Calculated properties

Compound	Symmetry	System	Method	Remark	Formation energy [eV]
Ag3Al5	P2/m	neutral Al vacancy (next to 4 Ag and 8 Al), 32-atom cell, Ag-rich	HSE06	doubtful: it includes the strain energy of another functional's geometry	0.6
La5Ag2In	I4/mcm	neutral La vacancy (14-fold site), 32-atom cell, from the pure elements	PBEsol	-	1.4